optB88-vdW gives BaSrLa2N2O2 in R3m, rhombohedral (R3m ordering, 20% unlike pairs) (remark: doubtful: it includes the strain energy of another functional's geometry) an energy relative to the R3m order with 40% unlike pairs of 0.820 meV/atom.
HSE06 predicts that MgHg2ZnTe4 in R3m (R3m order with 30% unlike pairs) has an energy relative to the R3m order with 40% unlike pairs of 0.108 meV/atom.